Calculated properties

Crystal	Space group	Method	Remark	Formation energy [eV/atom]
Co2Al3	I4/mmm, no. 139	hybrid DFT (HSE06)	-	-0.46
YNiGa	P-6m2, no. 187	AM05	-	-0.58
Cd5MgS4Te2	P3m1, no. 156	hybrid DFT (HSE06)	-	-0.78
B2 LuZn	Pm-3m	WC	-	-0.29
Mg3BeP2N6	P1	DFT (LDA)	-	-1.22
Sr6HfO8	Fm-3m, no. 225	DFT (r2SCAN)	-	-3.18
HfAsSb	P4/nmm, no. 129	PET-MAD-S 1.6 (machine-learned potential)	-	-0.51
CaRu2SiP	I4mm	DFT (PBEsol)	-	-0.89
LuHfGe4	Pm	SCAN+rVV10	doubtful: the cell isn't fully relaxed	-0.61
Cd3MgSe3Te	P3m1	DFT (PBEsol)	-	-0.63
Y4In3GaSe2	Pm, no. 6	PET-OMAD-S (machine-learned potential)	-	-1.02
A15 Zr3Au	Pm-3n, no. 223	hybrid DFT (HSE06)	-	-0.35